First-principles data

PBE predicts that As2InTi (11-20) (space group No. 156) (8.4 Å thick film) has a mean nearest-neighbour (NN) spacing of 2.577 Å, a slab thickness d between the centres of the outermost atoms of 6.473 Å and a shortest interatomic distance of 2.490 Å.
BLYP predicts that CoMn2Ni (110) (space group No. 123) (8.1 Å thick film) has a magnetic moment per atom of 2.05 μB/atom.
r2SCAN gives Lu2Co5RuB4 (space group Cmmm) a calculated bandgap of 0.00 eV.
LDA gives Sn substituting for Sb in rhombohedral Sb (space group R-3m) (1 in 32) (remark: doubtful: it includes the strain energy of another functional's geometry) a substitution energy of -0.07 eV.
PBE gives C3NTa2W2 (space group No. 42) a formation energy of -0.43 eV/atom.
PET-MAD-S 1.6 (machine-learned potential) predicts that As3Ga6NPSb (space group No. 8) has a formation energy of -0.28 eV/atom.
In the lab, HfO2 (phase not stated) shows a formation enthalpy of -1146 kJ/mol. PBEsol predicts that HfO2 (space group Pca21) has a formation energy of -3.67 eV/atom.
r2SCAN predicts that a neutral nitrogen self-interstitial in AlGaN3Sc (space group No. 156) (calculated in a cell of 36 atoms) (remark: doubtful) has a calculated widest band gap in the vicinity of the Fermi level of 1.055 eV.
PBE+D3(BJ) gives ordered AlAs0.125P0.875 (space group No. 156) an electron band mass of 0.32 m₀.
vdW-DF-cx gives a nanosheet of ordered WS1.5Se0.5 (space group No. 8) (2-layer) (remark: doubtful) an electron affinity χ of 4.45 eV.
PBE gives NbO4Ti (100) (space group No. 119) (7.9 Å thick film) an E_vac − EF of 3.82 eV.
Experimentally, ClNa (Fm-3m) has a surface energy of 0.3 J/m² (in air, splitting). PET-MAD-S 1.6 (machine-learned potential) gives rock-salt ClNa (110) (4.0 Å thick film) a surface energy per unit area of 0.35 J/m^2.
HSE06 predicts that ordered Ti0.75Zr0.25O2 (space group No. 111) has a calculated bandgap of 4.04 eV.
vdW-DF-cx gives a scandium-on-zirconium substitution (site 3 of 3) in Hf3SnZr2 (space group No. 25) (on 1 of 8 sublattice sites) an electronic density of states near the Fermi level (within about 0.4 eV) of 0.924 states/eV per atom.
PBE gives a slab cut parallel to the (0001) plane of CrSn2 (thickness ≈ 7 Å, W substituted for the outermost Cr) an E_vac − EF of 4.28 eV.
LDA gives β-AgLi (110) (space group No. 221) (13.4 Å thick film) (remark: doubtful: it includes the strain energy of another functional's geometry) a surface energy per unit area of 0.78 J/m^2.
PBEsol predicts that a molybdenum-on-tungsten substitution in hP12-B2W (space group No. 194) (on 1 of 16 sublattice sites) has a substitution energy of -0.38 eV.
PBE predicts that the (11-20) surface of BaMg2P2 (space group P-3m1) (13.2 Å film) has a mean nearest-neighbour (NN) spacing of 2.709 Å, a slab thickness d between the centres of the outermost atoms of 11.06 Å and a shortest interatomic distance of 2.526 Å.
LDA gives a cadmium-on-aluminum substitution in ordered In0.5Al0.5As0.5Sb0.5 (space group No. 25) (25% Cd doping) a calculated HOMO-LUMO gap of 0.000 eV.
LDA predicts that Al2Co (001) (space group No. 10) (12.7 Å thick film) (remark: doubtful: it includes the strain energy of another functional's geometry) has a surface energy per unit area of 2.01 J/m^2.
r2SCAN gives a platinum-on-palladium substitution in β-PdZn (space group No. 123) (on 1 of 16 sublattice sites) an electronic density of states near the Fermi level (within about 0.4 eV) of 0.233 states/eV per atom.
PBE gives ordered Sc0.5In0.5N (100) (space group No. 12) (6.9 Å thick film) an electron affinity χ of 2.71 eV.
LDA gives a slab cut parallel to the (0001) plane of NbSi2 (thickness ≈ 9 Å, Mo substituted for the outermost Nb) an electronic density of states near the Fermi level (within about 0.2 eV) of 0.627 states/eV per atom.
When the (110) surface of SeZn (F-43m) is measured, the surface energy is 0.6 J/m² ((110) face, fracture energy, fracture experiments). LDA gives cubic SeZn (110) (6.0 Å thick film) (remark: doubtful: it includes the strain energy of another functional's geometry) a surface energy per unit area of 0.55 J/m^2.
HSE06@PBE gives a nanosheet of In3SSe2 (space group No. 8) (2-layer) an electron affinity χ of 4.34 eV.
LDA predicts that a slab cut parallel to the (010) plane of ordered Ni2Ge0.5Si0.5 (approximately 10 Å thick, indexed in the ordered unit cell, with Pt on the outermost Ge sites) has an electronic density of states near the Fermi level (within about 0.2 eV) of 0.725 states/eV per atom.
HSE06 predicts that a nanosheet of PtS2 (space group No. 164) (2-layer) has a calculated direct gap Eg,dir of 1.900 eV.
LDA predicts that an antimony-on-tellurium substitution (site 2 of 4) in Se4TaTe4W3 (space group No. 156) (on 1 of 12 sublattice sites) (remark: doubtful: it includes the strain energy of another functional's geometry) has a substitution energy of 1.19 eV.
PBE predicts that ordered AlP0.5As0.5 (11-20) (space group No. 160) (9.9 Å thick film) has an IP of 5.48 eV.
LDA gives BaSrZr2O6 (space group Imm2) a formation energy of -3.81 eV/atom.
r2SCAN+rVV10 predicts that a nanosheet of B2CSe (space group No. 160) (4-layer) (remark: doubtful) has an electron affinity χ of 3.42 eV.
PBE predicts that Al3AsIn3P3Sb2 (10-10) (space group No. 157) (6.3 Å thick film) has an IP of 5.12 eV.